In2SSe2 in Cc, #9 by DFT-PBEsol => density 4.991 g/cm³, mean distance to the nearest neighbour 2.492 Å, lattice constant a 12.05 Å, lattice constant b 6.975 Å, lattice constant c 7.792 Å, β of the conventional cell 121.5 °
PdSiSe in Pca2_1, #29 by DFT (r2SCAN) => density 6.609 g/cm³, mean distance to the nearest neighbour 2.366 Å, lattice constant a 5.961 Å, lattice constant b 6.101 Å, lattice constant c 5.900 Å, mean distance from the Se site to its 4 nearest neighbours 2.544 Å
AlWN3 in Pmc21 by DFT-PBEsol => density 6.788 g/cm³, mean distance to the nearest neighbour 1.881 Å, lattice constant a 3.101 Å, lattice constant c 5.480 Å, mean distance from the Al site to its 8 nearest neighbours 2.422 Å
Al8Cu3PtRu4 in Amm2, #38 by DFT (r2SCAN) => density 7.873 g/cm³, mean distance to the nearest neighbour 2.544 Å, lattice constant a 3.038 Å, lattice constant b 5.918 Å, lattice constant c 23.60 Å, mean distance from the Pt site to its 8 nearest neighbours 2.631 Å